r2SCAN+rVV10 on r2SCAN geometries gives the recoil ejection of HfCl from the surface of aminated monoclinic HfO2(001), with 3.8 bridging NH2 and 3.8 bridging OH per nm², then modified (NH2 replaced by Cl: 0.9 per nm²) (T = 0 K, supercell area 1.06 nm², outward normal recoil of the whole HfCl species, with its Hf atom 2.54 Å deeper than the topmost atom and 5 Hf–O bonds to the surface) (remark: not checked against measurements) a frozen-atom removal energy (to take neutral HfCl far away with every atom frozen) of 20.63 eV.